crystal, space group, case, theory, remark, result
Hf2Zr3N4, P-3m1, -, r²SCAN, -, cell length a 3.229 Å; cell length c 13.19 Å; theoretical density 9.572 g/cm3; mean nearest-neighbour distance 2.271 Å; minimum interatomic distance 2.239 Å
Zr2Si, "I4/mcm, tetragonal", "Na_Si center, 12.5% Na", r²SCAN, -, cell length a 6.643 Å; cell length c 5.387 Å; average distance from the dopant site to its 10 nearest neighbors 2.900 Å; volumetric strain based on volume per atom 2.095 %
Mg3TaPd4, "P4/mmm, tetragonal", -, r²SCAN, -, cell length a 2.952 Å; cell length c 14.43 Å; theoretical density 8.974 g/cm3; mean nearest-neighbour distance 2.748 Å; minimum interatomic distance 2.730 Å
kurgantaite SrCaH2B5O10Cl, -, -, r²SCAN, -, cell length a 6.394 Å; unit-cell edge length b 6.462 Å; cell length c 6.601 Å
Rb2PdSSe, "Cmc21, orthorhombic", -, HSE06, -, cell length a 3.734 Å; unit-cell edge length b 12.40 Å; cell length c 12.55 Å; theoretical density 4.437 g/cm3; mean nearest-neighbour distance 2.790 Å; minimum interatomic distance 2.399 Å
NaBi2TaO6, "R3, rhombohedral", "W_Ta center, 1 in 4", r²SCAN, "doubtful: the run may have ended in a false, metastable or unconverged electronic or spin state", cell length a 5.814 Å; cell length c 14.61 Å; average distance from the dopant site to its 6 nearest neighbors 1.985 Å; volumetric strain based on volume per atom -0.457 %
CaAu2Al, R-3m, "Sr substituting for Ca, 1 in 8", r²SCAN, -, cell length a 4.454 Å; cell length c 15.35 Å; average distance from the dopant site to its 14 nearest neighbors 3.428 Å; volumetric strain based on volume per atom 1.405 %
Sn2GeS2Se4, "P3m1, trigonal", -, r2SCAN+D3(BJ), -, cell length a 3.697 Å; cell length c 18.37 Å
CdZn7SeTe7, P1, "S substituting for Te (site 2 of 7), 1 in 14", r²SCAN, -, cell length a 4.275 Å; unit-cell edge length b 8.249 Å; cell length c 13.35 Å; average distance from the dopant site to its 4 nearest neighbors 2.445 Å; volumetric strain based on volume per atom -2.239 %
Sc2VO5, "I-4, tetragonal", "Nb_V center (4-fold site), 1 in 5", r²SCAN, -, cell length a 7.790 Å; cell length c 14.60 Å; average distance from the dopant site to its 4 nearest neighbors 1.854 Å; volumetric strain based on volume per atom 0.788 %
VPd5As, "P4/mmm, tetragonal", "Sb_As center, 1 in 4", r²SCAN, -, cell length a 3.962 Å; cell length c 7.042 Å; average distance from the dopant site to its 8 nearest neighbors 2.592 Å; volumetric strain based on volume per atom 1.891 %
Hf3Ti2N5, "I4/mmm, tetragonal", -, r²SCAN, -, cell length a 3.131 Å; cell length c 22.21 Å